AM05 predicts that orthorhombic TaTi$_3$Zn$_2$Si$_2$ in No. 42 has a density of states within about 0.4 eV of the Fermi energy of 0.649 states/eV per atom and a mixing energy relative to Ti$_2$ZnSi and Ta$_2$ZnSi in the Pmmm structure of -10.02 meV per atom.